According to r²SCAN+U, a (110)-oriented O2 V1 surface (I4/m) (O termination above V, from the bulk band edges) has an IP of 6.2 eV.
According to HSE06, a defect pair of Zn-site In and O-site S in O1 Zn1 (remark: shallow levels aren't counted) has a charge state stable across the entire band gap of 1 e.